Computed values

[HSE06@PBE] Mg2O3Zn (P-3m1, #164), (10-10)-oriented surface, 5.1 Å film: calculated band gap = 3.71 eV
[GGA-PBEsol] F2N2SiZr, (010) film, about 7 Å thick (on the ordered crystal's own axes): calculated band gap = 2.70 eV
[HSE06@PBE] argutite (GeO2), (001)-oriented surface, 4.3 Å film: calculated band gap = 2.24 eV; vs observed: bulk GeO2 (rutile, P42/mnm): optical gap = 5.35 eV (direct-allowed transition)
[GGA-PBE] NTa, (10-10) film, about 8 Å thick, with Mo for the outermost Ta: calculated band gap = 0.00 eV
[HSE06@PBE] InGaO3 (R-3), (0001) surface, 9.4 Å film: calculated band gap = 3.44 eV; vs observed: bulk InGaO3 (β-Ga2O3 type, C2/m): band gap = 3.3 eV (approximate)
[GGA-PBEsol] In2NP (P3m1, #156), (11-20)-oriented surface, 3.8 Å film: calculated band gap = 1.59 eV
[GGA-PBEsol] zinc-blende CHf (F-43m, #216), (110)-oriented surface, 7.1 Å film: calculated band gap = 0.33 eV
[GGA-PBEsol] Ge2Th3 (P4/mbm, #127): calculated band gap = 0.00 eV
[PW91] Al2Si (P-3m1, #164), (10-10)-oriented surface, 12.3 Å film: calculated band gap = 0.00 eV
[r²SCAN] Ba4Pb3S8Sn (P1, #1): calculated band gap = 1.70 eV
[RPBE] GaBP2 (P3m1), (11-20) surface, 7.0 Å film: calculated band gap = 0.95 eV
[GW (G0W0 from PBEsol)] AsCl5Mg4 (P-62m, #189): calculated band gap = 4.37 eV